Formula, Space group, Theory, Result
C16H13NO2S, Cc, r²SCAN+rVV10, zz component of the N electric-field-gradient tensor in its principal axis system -7.83 ×10²¹ V/m²; asymmetry parameter η of the N EFG tensor 0.24; size of the N NMR quadrupolar coupling C_Q 3.87 MHz; N NQR frequency ν_NQR (highest line) 3.13 MHz; zz component of the S electric-field-gradient tensor in its principal axis system -23.2 ×10²¹ V/m²; asymmetry parameter η of the S EFG tensor 0.79
Ga7Al3, C2/m, DFT-r2SCAN, Ga 4s projected DOS at the Fermi level (states/eV per Ga atom) 0.12; Ga 4p projected DOS at the Fermi level (states/eV per Ga atom) 0.24; Al 3p projected DOS at the Fermi level (states/eV per Al atom) 0.22
Ag4TeF10, I4/m, DFT-HSE06, computed E_g 0.37 eV
ZrCo3Ge2, C2/m, DFT-r2SCAN, Co–Ge nearest-neighbor distance 2.26 angstrom; Zr–Co nearest-neighbor distance 2.80 angstrom; Zr–Ge nearest-neighbor distance 2.82 angstrom
Li4Cr3Sn2V3O16, P1, DFT-HSE06, computed E_g 2.12 eV
La2Pt4SnGe3, P-4m2, DFT-r2SCAN, ratio of absorption cross-section to particle volume for a small sphere suspended in water at wavelengths of 400 to 700 nm 22 μm²/μm³; ratio of absorption cross-section to particle volume for a small sphere suspended in water at wavelengths of 700 to 1350 nm 7.0 μm²/μm³
LaMgBi2, P4/mmm, r²SCAN+rVV10, position of the reflectivity dip 560 nm; reflectance at the dip minimum 46 %
VIr2Al8, Immm, DFT-r2SCAN, lightness (L*) 73; CIELAB a* 3; b* -2; colour coordinate C* (CIELAB) 3
PdAsSe, P213, DFT-r2SCAN, ħω_p 3.52 eV; RMS Fermi velocity 4.06 ×10⁵ m/s; ρ_0 × λ 17.9 ×10⁻¹⁶ Ω m²
Ca2GaGeP, P21/m, r²SCAN+rVV10, average Bader charge of Ca 1.43 e; average Bader charge of Ga 0.07 e; average Bader charge of Ge -1.27 e; average Bader charge of P -1.66 e
MnFe4Al3, P4/mmm, DFT-r2SCAN, formation energy per atom -0.14 eV/atom
La8Mg, I4/mmm, DFT-r2SCAN, imaginary part of the dielectric constant due to interband transitions at 3 eV 7.1; imaginary part of the dielectric constant due to interband transitions at 5 eV 3.0
NdTmH2Br4, P-6m2, r²SCAN+rVV10 shifted to the HSE06 gap, n_∞ 2.08; optical dielectric constant 4.34; real refractive index (589 nm) 2.15; optical birefringence (λ → ∞) 0.078; 589 nm birefringence 0.093; Abbe number (ν_d) 25
CsAsH2, Pmmn, r²SCAN+rVV10, size of the As NMR quadrupolar coupling C_Q 243 MHz; As NQR frequency ν_NQR (highest line) 129 MHz; zz component of the H electric-field-gradient tensor in its principal axis system 1.44 ×10²¹ V/m²; asymmetry parameter η of the H EFG tensor 0.18; size of the H NMR quadrupolar coupling C_Q 0.100 MHz; H NQR frequency ν_NQR (highest line) 0.079 MHz
TiIrZnAl, F-43m, DFT-r2SCAN, effective mass of electrons 1.30 m₀
ScZr4N5, I4/m, DFT-r2SCAN, lightness (L*) 96; CIELAB a* -8; b* 23; colour coordinate C* (CIELAB) 24
Ti6O, P-31c, DFT-r2SCAN, unscreened Drude plasma energy 2.18 eV; ħω of the lowest plasmon 9.59 eV; α_s (opaque sample) 42 %; daylight transmittance of a 10 nm film 17 %; width of the hyperbolic region 0.00 eV; avg. Im ε_inter for λ from 800 to 2500 nm 39
Fe2IrB, Cmcm, DFT-r2SCAN, lightness (L*) 81; CIELAB a* -1; b* 2; colour coordinate C* (CIELAB) 2
C22H32N4O4, P-1, r²SCAN+rVV10, C24 10.1 GPa; C25 -1.8 GPa; C26 -4.8 GPa; C34 1.0 GPa; C35 -0.6 GPa; C36 -1.6 GPa
TiRhSn, P-62m, DFT-r2SCAN, Rh–Sn nearest-neighbor distance 2.67 angstrom; Ti–Rh nearest-neighbor distance 2.82 angstrom
Sc5Bi4Se, I4/mmm, r²SCAN+rVV10, shear modulus μ 39.7 GPa; Young's modulus E 99.9 GPa; negative ratio of transverse to axial strain 0.26; D_calc 7.42 g/cc; bulk modulus B 68.6 GPa; elastic anisotropy index Aᵁ 0.99
Y3Mg7Pt4, C2/m, DFT-r2SCAN, Y 4d projected DOS at the Fermi level (states/eV per Y atom) 0.99; Pt 5d projected DOS at the Fermi level (states/eV per Pt atom) 0.17
V2CoAl, I4/mmm, DFT-r2SCAN, volume per atom 12.6 Å3/atom
BaPdAgSn2, I-4m2, DFT-r2SCAN, number of electrons in occupied 5s states per Sn atom 1.6; barycentre of the filled part of the Sn 5s band referenced to the Fermi energy -7.35 eV; number of electrons in occupied 5p states per Sn atom 3.1; barycentre of the filled part of the Sn 5p band referenced to the Fermi energy -2.37 eV